compound & symmetry & method & mean distance from Br to its 11 nearest neighbours [Å] \\
\hline
Rb$_{2}$HOBr & P2$_{1}$/m & DFT-r2SCAN & 3.542 \\